Calculated properties

ωB97X-D3(BJ) run on gaseous SnCl2(OtBu), name: (tert-butoxo)dichlorotin finished: Hirshfeld spin density on the OtBu ligand = 0.17